Within PBEsol, tetragonal Cs₂RuO₂Cl₄ (I4/mmm) is found to have a formation energy of -1.3 eV/atom. Within MACE-MPA-0 (machine-learned potential), SrMg2As2 (P-3m1) is found to have a formation energy of -1.0 eV/atom. A (100)-oriented surface of tetragonal AuCu₂Zn (I4/mmm) (3.8 Å film) was studied in rMS-RPBEl (remark: doubtful: the k-mesh, or the interpolation on it, may be too coarse), where its density of states within about 0.2 eV of the Fermi level equals 0.448 states/eV per atom. A neutral Ga vacancy (4-fold site) in ZnGa2O4 (Imma) (28-atom cell) was studied in r2SCAN+rVV10, where its net spin moment of the cell equals 3 μB and its largest spin moment on one atom equals 0.559 μB. Within PBEsol, a (001) film of La₅RuTe₄ (about 10 Å thick (on the ordered crystal's own axes), with Ti for the outermost Ru) is found to have a magnetic moment of 0.2 μB/atom. Within r2SCAN, the (110) surface of Mg3HfPd4 (P4/mmm) (4.6 Å film) is found to have a mean distance to the nearest neighbour of 2.640 Å, a distance between the film's outermost nuclei of 2.509 Å and a shortest distance between two atoms of 2.624 Å. A (100)-oriented surface of tetragonal HfFeGe (P4/nmm) (9.6 Å film) was studied in r2SCAN, where its magnetic moment equals 0.7 μB/atom. Within N12-SX, a sheet of triclinic HgVO₃ (P-1) (2 layers) is found to have a calculated smallest direct gap of 3.156 eV. monoclinic LaCO (C2/m) was studied in r2SCAN, where its volume equals 17 Å³/atom. Within r2SCAN, a neutral vacant W site (site 1 of 3) in orthorhombic Ta₆W₅Ru (Immm) (24-atom cell) is found to have a density of states within about 0.4 eV of the Fermi level of 0.650 states/eV per atom. Within PBEsol, a (010)-oriented surface of orthorhombic TiW₃ (Immm) (8.9 Å film) is found to have a density of states within about 0.2 eV of the Fermi level of 0.948 states/eV per atom. Within MACE-MPA-0 (machine-learned potential), S at the Si position (site 2 of 2) in orthorhombic iron disilicide (1 in 16) is found to have a substitution energy of 1.1 eV.